amorphous-phase InGaZnO4, O atom (bonded to 1 In and 2 Ga at 1.82 to 2.18 Å), pristine, quenched model 6 / HSE06 on r²SCAN geometries (remark: such values missed their lab check; a learned potential made the glass) / ¹⁷O C_Q: 5.18 MHz
In2O3 (Ia-3) with Zr on 3.12% of the In sites (9.5×10²⁰ cm⁻³), periodic array of neutral dopants, site beside 6 O, at the undoped r2SCAN lattice, site symmetry 2, no spin-orbit coupling / HSE06 on r²SCAN geometries (remark: not checked against measurements; another form is close in energy, and other methods may prefer it) / Fermi velocity relative to that of the undoped band, corrected for supercell zone folding: 0.99 / Bloch spectral weight of the unfolded band at the Fermi level EF: 98 % / projection of the band onto Zr atoms at the Fermi surface: 0.4 % / percentage contribution of the replaced atom to the undoped band at the Fermi level: 1.6 %
amorphous SiO2 with 4.1 OH per 100 Å² of surface, reaction [C6H14Si]H* + RuO4 → [C6H14Si]ORuO2(OH)* at a full inhibitor layer of butyl(dimethylamino)dimethylsilane (bound by SiMe2(nBu)(NMe2) + H* → SiC6H15* + C2H7N; 2.1 per nm²), less one molecule per cell,, slab cell with a surface area of 1.45 nm² / r²SCAN+rVV10 (remark: one patch of a glass that a learned potential made; the slab has a lower form) / q_Bader of the reacting C atom at the transition state: -0.77 e / q_Bader of the reacting H atom at the transition state: 0.38 e
A-type La2O3, V_{O} center, charge -2, spin 1, on the O site with 4 La at a mean 2.39 Å, about C3v symmetry, nucleus: La with 6 O at 2.42 to 2.81 Å, with the most spin / PBEsol on HSE06 geometries / Voronoi atomic spin population ρ: 0.386 electrons
gas-phase formation of SiH3SiHCl2 and SiH4 from SiH2Cl2 and Si2H6 by silylation / PW6B95-D3(BJ)//ωB97X-D3(BJ) (remark: not checked against measurements) / enthalpy barrier at 298 K with respect to the free reactants on the singlet potential energy surface: 227.9 kJ mol⁻¹
(0001) surface of ruthenium with every fcc hollow occupied by one hydrogen atom, F atom (in C2H2F3O2; bonded to C; one of 3 alike) of reacted CF3COOH (turned into C2H2F3O2 (with H from the slab, on Ru)), adsorbed at an areal density of 0.99/nm² / RPBE ΔSCF on r²SCAN+rVV10 geometries (remark: its lab check passed, but had no case like this; other products may be lower) / F 1s binding energy (referenced to the Fermi level, calibrated to one measured line): 687.69 eV
an isolated pair of neutral Sr and Rh atoms, lowest electronic state found, spin-unrestricted / scalar-relativistic LDA (remark: unlike r2SCAN's) / 2M_S at R = 0.4 Å: 3
freestanding (-101)-oriented monoclinic HfO2 (P21/c) thin film with a thickness of 8 cation layers, NH3 uptake: 3 per 35 Å² per face / one-shot HSE06 on r²SCAN+rVV10 orbitals and geometries (remark: not checked against measurements; some molecules are loosely bound and turn easily; sensitive to the arrangement of H; the k-mesh can miss a band edge) / electron affinity from the bulk band edge for the surface with the higher vacuum level: -0.35 eV / χ (bulk CBM, lower-E_vac side): -0.86 eV
amorphous Al2O3 with 7.2 OH per nm², Cl atom (in Cl3Hf; bonded to Hf; Cl-Hf 2.36 Å) of the adsorbed product of the step O-H* + HfCl4 → O-HfCl3* + HCl, coverage 0.90 per nm² / r²SCAN ΔSCF on r²SCAN+rVV10 geometries (remark: its lab check passed, but had no case like this; one small patch, and a learned potential made the glass; the surface is metastable, as it has a lower form; the product may have lower forms) / Cl 2p3/2 XPS binding energy referred to the vacuum level of the surface before adsorption and calibrated to a single measured peak: 203.28 eV
elementary step SiFCH3* → SiCH3* + F* at the Ni/Si-terminated (111) surface of NiSi / harmonic transition-state theory on optB88-vdW//rev-vdW-DF2 (remark: the same calculation in rev-vdW-DF2 missed its lab check on barriers) / log10(k1/s⁻¹), forward step, T = 200 °C: 6.9 / log10(k1/s⁻¹), forward step, T = 300 °C: 7.9 / log10(k1/s⁻¹), forward step, T = 400 °C: 8.6 / 300 °C reverse rate constant per site at unit coverages, log10(k/s⁻¹): 1.5
reaction Hf(N(CH3)2)(NH2)* → Hf(HN(CH3)2)(NH)* on Hf/N-terminated HfN(100) / r²SCAN+rVV10//rev-vdW-DF2 (remark: the same calculation in rev-vdW-DF2 missed its lab check; the program warned about an electronic state) / ETS − EIS, with the adsorbed reactant as initial state: 2.18 eV
tetragonal (P42/nmc) HfO2:Yb with Yb at a cation-site fraction of 18.8% and compensating V_O at an O-site fraction of 4.69%, unstressed, disorder represented by a single Hf26Yb6O61 quasirandom cell / DFT-LDA (remark: the same calculation in r2SCAN+rVV10 missed its lab check; the tetragonal cell is distorted, and is tetragonal only on average; nearer to cubic than to tetragonal) / mean strain-clamped static permittivity, electronic plus ionic: 26.9 / smallest principal value of εr^S (static): 24.5 / second-largest principal static permittivity at constant strain: 25.8 / ε_max^S (static, largest principal value): 30.3
aqueous cleavage of the Y-O bond of Y(OH)2(H2O)-OSi(OH)3 (a cluster model of a silicate of Y) by acid hydrolysis with H3O⁺, 3 more waters included explicitly, 1 mol dm⁻³ etchant, proceeds by hydrolysis / PBE0-D3(BJ)/SMD//B3LYP-D4 (remark: this method missed its lab check; the change with temperature is unreliable; the metal has fewer neighbors than in many solids, so may react far more easily than its film; the metal may hold too few waters; ωB97M-V's barriers on metals are below measured ones; forms with a further bridge, which can be much lower, were left out) / log₁₀(k_TST/s⁻¹) per bond (80 °C, [etchant] = 1 M): 7.6 / log₁₀(k_TST/s⁻¹) per bond (160 °C, [etchant] = 1 M): 8.4
4H-CSi, B_{C} center, most stable geometry for each charge state / hybrid DFT (HSE06) (remark: not checked against measurements) / change in defect formation energy at -1.5% volumetric strain under hydrostatic deformation, charge state 0: 104 meV / change in defect formation energy at +1.5% volumetric strain under hydrostatic deformation, charge state 0: -104 meV / formation enthalpy change of the defect in charge state 0 with -2% equibiaxial strain in the (001) plane: 159 meV / formation enthalpy change of the defect in charge state 0 with +2% equibiaxial strain in the (001) plane: -244 meV / change in defect formation energy at -1% strain under uniaxial stress along [100] for charge state 0, most favorable orientation: -29 meV / change in defect formation energy at +1% strain under uniaxial stress along [100] for charge state 0, most favorable orientation: -82 meV
bare Cu(111), bis(ethylcyclopentadienyl)ruthenium adsorbed on a full inhibitor layer of iodoethane (bound by EtI → C2H5* + I*; 2.7 per nm²), 1.48 nm² cell, gas at 10 Pa / transition-state theory on optB88-vdW//r²SCAN+rVV10 (remark: not checked against measurements; with estimated vibrations) / lg θeq for molecular adsorption at 250 °C, with no reactions considered: -6.7
a-Si3N4 with an areal density of 4.3 per nm² for NH2 and 4.3 per nm² for NH, Mo(CO)6 adsorbed on a full inhibitor layer of trichloro(propyl)silane (bound by Si(nPr)Cl3 + H* → SiC3H7Cl2* + HCl; 2.6 per nm²), less one molecule per cell,, slab cell with a surface area of 1.16 nm² / transition-state theory on optB88-vdW//r²SCAN+rVV10 (remark: not checked against measurements; one patch of a glass that a learned potential made; the slab has a lower form; with estimated vibrations) / activation energy of non-dissociative desorption at 250 °C (Arrhenius): 0.56 eV / base-10 logarithm of the rate constant for desorption of the intact molecule in s⁻¹ at 150 °C: 9.8 / base-10 logarithm of the rate constant for desorption of the intact molecule in s⁻¹ at 250 °C: 11.1 / base-10 logarithm of the rate constant for desorption of the intact molecule in s⁻¹ at 350 °C: 11.9
gas-phase reaction Zr(NEtMe)(OMe)3 → Zr(OMe)3 + NEtMe / a collision-limit estimate on ωB97M-V//PBE0-D3(BJ) (remark: not checked against measurements) / upper-limit estimate of log10(k∞ / s⁻¹) at T = 200 °C: -18.5 / upper-limit estimate of log10(k∞ / s⁻¹) at T = 300 °C: -11.7 / upper-limit estimate of log10(k∞ / s⁻¹) at T = 400 °C: -6.9
aqueous cleavage of the Si-O bond of Si(OH)2(O⁻)-OSiH3 (a cluster model of SiO2 in an alkali) by F⁻, 3 additional explicit H₂O, etchant at 1 mol L⁻¹, associative reaction path / LC-ωPBE-D3(BJ)/SMD//B3LYP-D4 (remark: this method missed its lab check; the change with temperature is unreliable; continuum solvation is poor at so high a charge) / log₁₀(k_TST/s⁻¹) per bond (80 °C, [etchant] = 1 M): 1.9
cubic AsB, P_{i} center, q = -1, defect density 1×10²⁰ cm⁻³, without phonon-carrier scattering / HSE06 (partly with r²SCAN force constants) + T-matrix and Boltzmann transport (remark: the same calculation in r2SCAN missed its lab check on dopants that give free carriers; from a small supercell, whose images affect the defect strongly) / LTC at 300 K with the defect modelled as massless and altering only the interatomic force constants: 143 W/m-K
amorphous In-Ga-Zn-O (In:Ga:Zn = 5:1:6), O atom (bonded to 4 In; 3.41 Å from the defect) at an O vacancy (charge 0; the missing O was bonded to 3 In and 1 Zn; nearest metals In at 1.5 Å, Zn at 1.8 Å, In at 2.3 Å, In at 2.9 Å and Zn at 3.3 Å) / DFT (r2SCAN) (remark: not checked against measurements; a learned potential made the glass; with the core hole its sign may differ) / O 1s BE shift (initial state only) vs. mean O BE of the defect-free film: 0.24 eV / O 1s binding energy shift in the initial-state approximation, relative to the same atom without the defect: -0.05 eV
ordered Hf0.5Zr0.5O2 (space group Pc), Al_{Hf} center, polar orthorhombic phase, Hf and Zr in alternate (001) planes, charge 0, spin 1/2, about C1 symmetry, nucleus: O with 1 Al at 1.97 Å, 1 Hf at 2.04 Å and 1 Zr at 2.17 Å, 2.46 Å from the atom with the most spin / hybrid DFT (HSE06) (remark: a lower, rearranged state exists) / atomic p spin population ρp (PAW sphere): 0.092 electrons
SiClF2/IrSi(011), Si-terminated, axes b < a < c / rev-vdW-DF2 (remark: some starts fell apart, so it may be short-lived) / net charge of the adsorbed species by Bader analysis: 0.13 e / ΔΦ upon adsorption (1 adsorbate per 1.57 nm²): 0.14 eV / highest unscaled harmonic adsorbate frequency ω_max: 859 cm^-1
aqueous [WO2(H2PO4)(OH)(H2O)2], octahedral, singlet, ligand bound by 1 phosphoryl O, protonated at phosphoryl O ×2; ligand, in any protonation state: phosphate / B3LYP-D4/C-PCM with 12 explicit outer waters / average W–O(phosphoryl) bond length: 2.003 angstrom / mean distance from tungsten to its oxo oxygen atoms: 1.744 angstrom / mean W–O(hydroxo) distance: 1.897 angstrom / average W–OH₂ bond length: 2.274 angstrom / no. of H-bonds donated to outer H₂O: 6 / number of hydrogen bonds accepted from outer-sphere water molecules: 6
dissociative attachment process e + GaFCl → F + GaCl⁻ in the gas phase / CCSD(T)//ωB97X-D3(BJ) (remark: not checked against measurements) / thermochemical onset at 0 K: 2.88 eV
gas-phase dissociative electron attachment e⁻ + SiCl3(dmp) → SiCl2(dmp) + Cl⁻, dmp: 3-dimethylaminopropyl / PBE0-D3(BJ)//ωB97X-D3(BJ) (remark: not checked against measurements) / thermochemical onset at 0 K: 0.85 eV
gas-phase dissociation VMe4 → VMe3 + CH3 / PBE0-D3(BJ)//ωB97X-D3(BJ) (remark: not checked against measurements) / bond dissociation energy at 0 K: 2.17 eV
interstitial H2 molecule in a-InZnO with In:Zn = 1:3, average over void-adjacent sites, EF = EC, referenced to gas-phase H2 / DD-PBE0 (remark: a learned potential made the glass; not checked against measurements) / ΔEf of undissociated H2 in the 0 charge state: 0.44 eV
Si (space group Fd-3m), Si primary knock-on atom (PKA), 144-atom simulation box at 0 K, one trajectory at recoil energy 14.3 eV, 4 bonded Si neighbours, knock-on along [1 0.47 0.85] at 16° to the direction towards one of them, Si atom 2.3 Å forward along the recoil axis and 0.7 Å off it / DFT (r2SCAN) (remark: not checked against measurements) / trajectory maximum of E_pot − E_pot(perfect crystal): 12.26 eV
Al2BaGe2 (space group I4/mmm), crystal structure from r2SCAN / r²SCAN with spin–orbit coupling + Boltzmann transport with a constant mean free path (remark: the same calculation in r2SCAN missed its lab check) / apparent charge-carrier density from the modulus of the mean Hall constant at 295 K: 0.475 ×10²² cm⁻³ / 295 K Hall mobility per nm of MFP: 2.30 cm²/Vs
amorphous In-Ga-Zn-O (In:Ga:Zn = 1:3:2), O atom (bonded to 1 In, 1 Ga and 2 Zn; to 2 Ga and 1 Zn without the defect; 3.82 Å from the defect) at interstitial H (charge -1; as a hydroxyl; nearest metals Ga at 2.4 Å, In at 2.7 Å, In at 2.8 Å, Ga at 3.1 Å and Zn at 3.4 Å) / LAK on r²SCAN geometries (remark: such values missed their lab check; a learned potential made the glass; metals trap two of the electrons, and in HSE06 such forms are almost never as stable as charge +1) / ¹⁷O C_Q: 1.82 MHz
gas-phase formation of Mo(C2H5)F4 and Zn(C2H5)F from MoF5 and Zn(C2H5)2 via ligand exchange / ωB97X-D3(BJ) / ΔS_rxn at 298 K and 1 bar: -2.6 J/(mol K) / ΣZPE(products) − ΣZPE(reactants): 2.8 kJ mol⁻¹
TaN(110)/Pca2_1-Hf0.5Zr0.5O2(001)/TaN(110) heterostructure under short-circuit boundary conditions, 8 cation planes thick, ordered alloy, rock-salt TaN strained to fit the film, abrupt single-domain model, polarization counted from cubic fluorite, at the interface that the polarization points away from / r²SCAN+rVV10 (remark: not checked against measurements; the film reconstructed here) / surface density of contacts between the film's Hf and the electrode's N: 3.8 per nm² / smallest interatomic separation between film-side Hf and electrode-side N: 2.52 angstrom / ⟨d⟩ of Hf(film)–N(electrode) contacts: 2.61 angstrom / surface density of contacts between the film's Zr and the electrode's Ta: 12.6 per nm² / smallest interatomic separation between film-side Zr and electrode-side Ta: 2.88 angstrom / ⟨d⟩ of Zr(film)–Ta(electrode) contacts: 3.50 angstrom